Hf2ZrW3N6 in P-6
functional: PBEsol
density of states within about 0.4 eV of the Fermi energy: 0.120 states/eV per atom

CuPt-ordered Ga2AsSb in R3m
functional: BLYP
density of states within about 0.4 eV of the Fermi energy: 0.046 states/eV per atom

Ga3Al2AsSb4 in Cm, (010) surface, 8.6 Å film
functional: PBEsol
average nearest-neighbor distance: 2.567 Å
vertical distance between the film's topmost and bottommost nuclei: 7.184 Å
minimum nearest-neighbour distance: 2.435 Å

ordered Mg$_{0.75}$Zn$_{0.25}$O in Pm-3m, No. 221, neutral vacancy on the O sublattice (next to 6 Mg), 32-atom host supercell, chemical potentials taken from the elemental phases
functional: PBEsol
remark: doubtful: it includes the strain energy of another functional's geometry
defect formation energy: 6.78 eV

monoclinic GaAlO$_{3}$ in C2/m, No. 12, (100) facet, d$_{slab}$ = 11.8 Å
functional: LDA
remark: doubtful: it includes the strain energy of another functional's geometry
E$_{surf}$: 0.86 J/m²

CoNiSi4 in R-3m, Sn substituting for Si (10-fold site), 1 in 16
functional: LDA
density of states within about 0.4 eV of the Fermi energy: 0.234 states/eV per atom

titanium molybdenum ruthenium nitride (TiMo$_{2}$RuN$_{2}$) in Imm2, No. 44, W-for-Mo substitution (site 2 of 2), doped with 10% tungsten
functional: PBEsol
a-axis lattice constant: 4.178 Å
b-axis lattice constant: 4.180 Å
lattice parameter c: 7.938 Å
⟨d$_{NN}$⟩ (dopant site, 3-fold coordination): 2.094 Å
change in cell volume per atom: 0.129 %

Cd5S3Se2 in R3m, Sb substituting for Se (site 1 of 2), 25% Sb
functional: LDA
computed HOMO-LUMO gap: 0.000 eV

hexagonal antiperovskite Ba$_{3}$NBi
functional: AM05
remark: doubtful: it includes the strain energy of another functional's geometry
formation energy per atom: -1.01 eV atom⁻¹

phenacite-type Ge$_{3}$N$_{4}$
functional: HSE06@PBE
computed E$_{g}$: 3.30 eV

hcp Ti, (0001) facet, d$_{slab}$ = 9.2 Å
functional: PBEsol
average nearest-neighbor distance: 2.707 Å
vertical distance between the film's topmost and bottommost nuclei: 6.662 Å
minimum nearest-neighbour distance: 2.707 Å

C1 Ge1 Si6 in Cm, No. 8
functional: r2SCAN
density of states within about 0.2 eV of the Fermi energy: 0.028 states/eV per atom

CaCH2O3Cl in C2/m, Br substituting for Cl, 1 in 4
functional: r2SCAN
a-axis lattice constant: 9.841 Å
b-axis lattice constant: 7.352 Å
lattice parameter c: 6.948 Å
⟨d$_{NN}$⟩ (dopant site, 2-fold coordination): 2.199 Å
change in cell volume per atom: 1.434 %

ordered Sn$_{0.25}$Si$_{0.25}$Ge$_{0.5}$ in Fmm2, No. 42
functional: PBE
theoretical density: 5.823 g/cm³
average nearest-neighbor distance: 2.639 Å
average distance from Sn to its 6 nearest neighbors: 2.926 Å
average distance from Si to its 6 nearest neighbors: 2.812 Å

C3 N1 Ta4 in Fmm2, No. 42
functional: PBE
density of states within about 0.4 eV of the Fermi energy: 0.627 states/eV per atom

ordered PbSe$_{0.8}$Te$_{0.2}$ in C2/m, No. 12, neutral Se antisite on the Pb site (site 1 of 3), 30-atom host supercell, chemical potentials taken from the elemental phases
functional: AM05
defect formation energy: 1.98 eV

lithium titanium oxide (LiTiO$_{2}$) in I4$_{1}$/amd, No. 141, (001) facet, d$_{slab}$ = 4.2 Å
functional: PBEsol
remark: doubtful
work function Φ: 2.29 eV

Ge1 Sb2 Se2 Te2 in R3m, No. 160, neutral vacancy on the Te sublattice (3-fold site), 28-atom host supercell, chemical potentials taken from the elemental phases
functional: vdW-DF-cx
remark: doubtful: it includes the strain energy of another functional's geometry
defect formation energy: 1.70 eV

Mo3 Se5 Te3 W1 in P3m1, No. 156, neutral vacancy on the Se sublattice (site 2 of 5), 36-atom host supercell, chemical potentials taken from the elemental phases
functional: vdW-DF-C09
remark: doubtful: it includes the strain energy of another functional's geometry
defect formation energy: 3.45 eV

TiCd in P4/nmm, (100) surface, 8.6 Å film
functional: PBE
density of states within about 0.2 eV of the Fermi energy: 1.055 states/eV per atom

IrO2 in Pa-3, (110) surface, 8.6 Å film
functional: PBEsol
density of states within about 0.2 eV of the Fermi energy: 0.661 states/eV per atom

ordered In$_{0.6}$Al$_{0.4}$As in R3m, No. 160, (11-20) facet, d$_{slab}$ = 4.2 Å
functional: PBEsol
conduction band minimum below the vacuum level: 3.68 eV

ordered Ge$_{0.4}$Si$_{0.6}$ in R-3m, No. 166, neutral vacancy on the Ge sublattice (site 2 of 2), 30-site supercell, μ_Si at the Si-rich limit
functional: LDA
remark: doubtful: it includes the strain energy of another functional's geometry
defect formation energy: 3.21 eV

Hg1 Se1 Sn1 Te1 in R3m, No. 160, two-dimensional crystal, 1 ML
functional: PBEsol+D3
remark: doubtful
conduction band minimum below the vacuum level: 4.62 eV